At the r²SCAN+rVV10 level, Na on Al's site in GaAlSb2 (space group P-4m2) (an ordered alloy) shows a shortest Na–Sb bond length, q = 0 of 2.83 Å and a magnitude of the Na displacement from its lattice site for defect charge 0 of 0.61 Å.